crystal; symmetry; case; functional; remark; result
amorphous SiO2 sandwiched between Mo(110) electrodes with 1.8 additional O atoms/nm²; -; "O atom (bonded to 1 Si at 1.61 Å and 1 Ti at 1.89 Å with an angle of 99°; bonded to the added Ti; 3.3 Å into the amorphous SiO2 from the electrode's outer plane) at Ti on Si's site (2.5 Å into the amorphous SiO2 from the electrode's outer plane) in a stack"; PBEsol ΔSCF on r2SCAN geometries; "atoms' shifts narrowly missed their lab check; one small model of the interface; the stack has a lower, rebuilt form; includes a wider rearrangement of the stack; a final state screened by an electron from the metal, up to 1 eV under the poorly screened one; the shift's zero is unsure by a few tenths of an eV"; "ΔEB(O 1s) relative to the mean EB 3 to 5.5 Å from the metal in amorphous SiO2 without the defect -1.81 eV; O 1s initial-state BE shift relative to the average for atoms between 3 and 5.5 Å from the metal in pristine amorphous SiO2 -0.30 eV; core-hole screening contribution to the O 1s binding energy shift, referenced to the average over sites 3–5.5 Å from the metal in defect-free a-SiO2 -1.51 eV"
In-Ga-Zn oxide (amorphous, 5:1:6 metal atomic ratio); -; "Zn atom (with a share of the trapped electrons; neighbours O at 1.93, 2.08 and 2.13 Å; nearest metal Zn at 2.46 Å; 1.64 Å from the defect) at an O vacancy with one H 2.7 Å away (charge -1; as H on metal; the missing O was bonded to 1 In and 3 Zn; the metals nearest to the vacant site are Zn at 1.6 Å, Zn at 1.8 Å, In at 2.0 Å, Zn at 2.2 Å and Zn at 3.1 Å)"; LAK on r2SCAN geometries; "such values missed their lab check; a learned potential made the glass; it may ionize in a larger cell; metals trap two of the electrons, and in HSE06 such forms are almost never as stable as charge +1"; "⁶⁷Zn quadrupole coupling C_Q (eQV_zz/h) -17.7 MHz; ηQ 0.83"
a-In-Ga-O (cation ratio In:Ga = 1:1); -; Ga atom (bonded to 4 O at 1.83 to 1.92 Å) (the lower in coupling of 2 such), defect-free, quenched sample 7; LAK on r2SCAN geometries; "such values missed their lab check; a learned potential made the glass"; ⁷¹Ga NMR quadrupolar coupling parameter C_Q 16.2 MHz
Si vacancy with 2 N in place of 2 C beside it near the interface of SiO2 on the polar faces of 4H-SiC; -; 3.2 Å into the 4H-SiC from interface 1, the Si face, (0001), of 4H-SiC against SiO2; HSE; one site in one model; net spin moment, q = -2 0.00 μB
hydroxylated α-Al2O3(0001) with a bridging OH density of 15.3 nm⁻²; -; band of the O-H stretch of hydrogen-bonded OH bonded to Hf (one mode per cell) at the reacting site after the step O-H* + O-Hf(OH)3* → (O)2Hf(OH)2* + H2O (earlier: HfCl4 binds at O-H and loses Cl as HCl, then H2O replaces the grafted group's Cl with OH, releasing HCl (three times)), 1.4 nm² cell; GGA-PBEsol; "not checked against measurements; the product may have lower forms"; IIR per cell (E ⊥ surface) 40 km/mol
Re(0001) (clean surface); -; ordered monolayer of the carboxylic acid C11H5F17O2 (R-COOH → RCOO* + ½ H2, R = 1H,1H,2H,2H-perfluorodecyl), 3.05 molecules per nm², 1 per cell; rev-vdW-DF2; -; "tail gauche bond count 0 per cell; average number of bonds formed with the substrate 2 per molecule; mean d(O_mol–Re_surf) 2.13 Å"
Pmn21-HfO2 (polar orthorhombic) as a freestanding (100) slab 8 cation layers thick; -; indexed on a 3.4 × 5.1 × 3.8 Å cell, with 2 H2O taken up on each face per 39 Å² cell; r2SCAN+rVV10; this method missed its lab check; "surface energy γ (mean of both faces, relative to the crystal and free H2O at 0 K) 0.43 J m-2; energy of adsorption on the initially bare film, per H2O (negative when energetically favoured) -2.145 eV"
solid V(C8H7F3NO2)3 (C8H7F3NO2 has SMILES Cc1nc(C=C([O-])C(F)(F)F)oc1C); -; molecular crystal, space group P21/c, 4 formula units per primitive cell; rev-vdW-DF2; -; "density 1.657 g/cc; lattice constant along the unique axis 17.121 Å"
reaction SiH3N(CH3)2* → N(CH3)2* + SiH3* on Si-terminated tetragonal MoSi2(112) precovered with 6.5 Br per nm²; -; 1.24 nm² cell; r2SCAN+rVV10//rev-vdW-DF2; "the same calculation in rev-vdW-DF2 missed its lab check on clean surfaces' barriers; the layer has a lower arrangement that the search missed; the barrier may be too high, as the path starts above the reactants' lowest state; the surface itself rearranges"; "apparent activation energy relative to the gas-phase reactant 1.45 eV; change in transition-state energy from the clean surface, with both energies relative to the gas 2.33 eV"
a single Ru adatom at an A step (with a square microfacet), with Co in every third site of its edge, of Ru(0001); -; -; transition-state theory on r2SCAN+rVV10 with PBEsol's prefactor; "this method missed its lab check on barriers; functionals disagree on its spin; the added element's arrangement is assumed"; "step-down hop rate per path at 25 °C 0.0029 s⁻¹; step-down hop rate per path at 100 °C 3.1 s⁻¹; step-down hop rate per path at 250 °C 8500 s⁻¹; step-down hop rate per path at 400 °C 690000 s⁻¹"
the reaction CF3CHO* → CF3CO* + H* on Ir(111) precovered with 3.9 N per nm²; -; 1.03 nm² cell; rev-vdW-DF2; -; "breaking C-H bond distance at the TS 1.34 Å; TS imaginary mode frequency with a frozen slab (absolute value) 75 cm-1; net Bader charge on the adsorbate in the activated complex -0.47 e; ΔZPE‡ (forward) -0.12 eV"
gas-phase dissociative ionization e⁻ + Sc(NMe2)3 → Sc(NMe2)2 + NMe2⁺ (rearranged) + 2 e⁻; -; -; B2GP-PLYP-D3(BJ)//ωB97X-D3(BJ); not checked against measurements; thermochemical threshold at 0 K 9.52 eV
cubic RuAl; Pm-3m; atomic fluorine adsorbed on the (110) surface, unreconstructed, with the step along [1-11], on the vicinal (5 4 -1) surface with terraces 10.9 Å wide, one F per 10.3 Å of step; RPBE on rescaled PBEsol geometries; the same calculation in r2SCAN+rVV10 missed its lab check; "step binding energy (most stable step site vs. most stable terrace site, positive if the step is favored) 0.67 eV; shift in step-edge energy per unit length for terrace-to-step transfer of fluorine -64 meV/Å; dilute-limit Boltzmann estimate of log10(best step site occupancy/best terrace site occupancy) at 25 °C 11.3; dilute-limit Boltzmann estimate of log10(best step site occupancy/best terrace site occupancy) at 200 °C 7.2; dilute-limit Boltzmann estimate of log10(best step site occupancy/best terrace site occupancy) at 400 °C 5.0"
α-cristobalite SiO2(101) surface with 4.9 single silanol groups per nm²; -; band of the Si-O stretch of OH bonded to Si and Y (one mode per cell) at the reacting site after the step Y-O-H* + HfCl4 → Y-O-HfCl3* + HCl (earlier: YCp3 binds at O-H and loses Cp as CpH, then H2O replaces the grafted group's Cp with OH, releasing CpH (twice)), 1.6 nm² cell; GGA-PBEsol; "such values missed their lab check in r2SCAN+rVV10; another conformer than in r2SCAN+rVV10; one OH had gained or lost an atom beforehand, which the equation doesn't show; the product may have lower forms"; band position (harmonic approximation) 883 cm-1
HfSiO4; I41/amd; Ti on Hf's site, charge +1, spin 1/2, about C1 symmetry, nucleus: Hf with 8 O at 2.06 to 2.32 Å, 2.13 Å from the atom with the most spin; DD-PBE0 on HSE06 geometries; the isotropic part lacks core polarization; "isotropic component of the ¹⁷⁷Hf hyperfine tensor -18.5 MHz; dipolar ¹⁷⁷Hf hyperfine coupling constant T (A∥ = a_iso + 2T) -0.65 MHz"
HfZrO4; Pc; Y on Hf's site next to a vacancy of O, polar orthorhombic phase, Hf and Zr in alternate (001) planes, charge 0, spin 1/2, on the O site with 2 Hf and 1 Zr at a mean 2.11 Å, about C1 symmetry, nucleus: O with 1 Hf at 2.00 Å, 1 Zr at 2.12 Å and 1 Y at 2.24 Å, 3.17 Å from the atom with the most spin; HSE; -; "Fermi contact hyperfine coupling a_iso of ¹⁷O -8.13 MHz; anisotropic part b of the ¹⁷O hyperfine interaction (A∥ = a_iso + 2b) -2.01 MHz; ¹⁷O quadrupole coupling constant -1.25 MHz; quadrupolar asymmetry parameter ηQ 0.10; atomic spin population (Voronoi partitioning) 0.031 electrons; net s-electron spin within the atom's projector augmented-wave sphere 0.001 electrons"
Ge on Si's site near the interface of pseudomorphic Si0.5Ge0.5 on Si(001); -; 3.4 Å into the Si from interface 1, at a site bonded to 4 Si; HSE; one site in one model; "net spin moment, q = 0 0.00 μB; nearest-neighbor distance of the Ge atom, to Si, charge state 0 2.391 Å; IAO charge of the Ge atom, charge state 0 -0.09 e"
wurtzite AlN; P6_3mc; Li_Al-V_N complex, charge +2, spin 1/2, about Cs symmetry, nucleus: Al with 4 N at 1.86 to 1.90 Å, 1.9 Å from the atom with the most spin, mean of 2 alike; HSE; the isotropic part lacks core polarization; "smallest-magnitude principal component of A(²⁷Al) -24.1 MHz; principal ²⁷Al hyperfine coupling of second-largest magnitude -26.7 MHz; largest-magnitude principal value of the ²⁷Al hyperfine tensor -27.7 MHz"
TiSi2; Cmcm; Ga on Si's site, the lowest of the inequivalent sites; optB86b-vdW on r2SCAN geometries; not checked against measurements; dissolution energy of Ga with elemental bulk Ga and Si as reference states 0.05 eV
HfS2:Ta (space group P-3m1) with Ta substituting 11.1% of Hf, [Ta_Hf] = 1.7×10²¹ cm⁻³; -; bulk layered crystal, periodic array of neutral dopants, at the undoped r2SCAN+rVV10 lattice, no spin-orbit coupling; LAK on r2SCAN+rVV10 geometries; the same calculation in HSE06 missed its lab check; "optical effective mass of the undoped host in the rigid-band approximation at the same electron concentration 0.752 m_0; unscreened intraband plasma energy ħω_p of the dopant-free host with the Fermi level rigidly shifted to the same electron density 1.74 eV"
product complex of the gas-phase reaction Hf(N(CH3)2)3Cp + HOSiH2OSiH2OH → Hf(OSiH2OSiH2OH)(N(CH3)2)2Cp + HN(CH3)2; -; "singlet; path: direct proton transfer from the second OH; second reactant: a molecular model of a pair of neighbouring silanols; surface modeled: silica"; r2SCAN-D4//ωB97X-D3(BJ); not checked against measurements; relative enthalpy ΔH at 298 K (isolated reactants taken as zero) -178.3 kJ mol⁻¹
polar orthorhombic (Pca21) Hf0.5Zr0.5O2 with Ba on 3.12% of the cation sites and compensating vacancies on 1.56% of the O sites; -; (111) film at -1% biaxial strain, one quasi-random Zr16Hf15BaO63 cell, uniform polarization reversal with the polar and spacer layers swapping roles; LDA; not checked against measurements; "activation barrier for ferroelectric switching 61.3 meV per formula unit; energy of the polarization-reversed state with respect to the starting state, for a fixed dopant arrangement 37.0 meV per formula unit; spontaneous polarisation along c, taken as half the switched charge 53.1 μC/cm²"
interstitial hydrogen in amorphous tin zinc oxide (Sn:Zn = 1:2); -; mean over 5 sites with 1 Sn + 1 Zn around the site, Fermi level at the conduction band minimum, against ½H2; HSE; "a learned potential made the glass; not checked against measurements; some of its traps are shallow in r2SCAN, and may ionise in a larger cell"; formation energy in charge state -1 (hydride configurations only for charge -1) 1.19 eV
an O vacancy near the interface of amorphous Al2O3 on ZnO(11-20); -; 1.3 Å into the amorphous Al2O3 from interface 2, at a site bonded to 2 Al + 1 Zn, Fermi level at the VBM of ZnO, against O2 molecules; HSE; "one site in one model; not checked against measurements"; formation energy, charge state 0 5.32 eV